Task: estimate the DFT-r2SCAN result for CeBr3 [P63/m].
Answer: maximum atom-resolved spin moment 0.987 Bohr magnetons

Q: What does PBEsol+D3(BJ) give for C4H10Br2CuN10 [P-1]?
A: The magnetic moment per atom is 0.04 μB/atom.

Q: What does r2SCAN+rVV10 give for NbS5SeSn2 [P3m1]?
A: The average volume per atom is 22.3 Å3/atom.

Q: What does MACE-MPA-0 (machine-learned potential) give for Co3Cu6Ni2Rh [I4/mmm]?
A: The average volume per atom is 11.9 Å3/atom.

Q: What does DFT-HSE06 give for LaPd6Zr [P4/mmm] (-0.75% strain applied along the [100] axis)?
A: The computed band gap is 0.00 eV.

Task: estimate the DFT-PBEsol result for Al2Ca3O9Ti [P-3m1].
Answer: average volume per atom 10.6 Å3/atom

Q: What does PBEsol+DMFT give for V2Mn2FeAl [Cmcm]?
A: The computed band gap is 0.00 eV.

Task: estimate the rev-vdW-DF2 result for InSe3Y [R3m].
Answer: average electron effective mass 0.18 m_e

Task: estimate the rVV10 result for Se6Te4Zr5 [P-3m1].
Answer: minimum optical phonon frequency ω_min at the Γ point (imaginary modes negative) 13.03 cm-1

Q: What does DFT-r2SCAN give for Ni5PtTaTi [Pmm2]?
A: The bulk elastic modulus is 231 GPa.

Task: estimate the DFT-r2SCAN result for Ti8Ir [I4/mmm] (at 12 GPa).
Answer: average volume per atom 15.2 Å3/atom

Task: estimate the DFT-HSE06 result for Al2CoFe [I4/mmm].
Answer: computed band gap 0.00 eV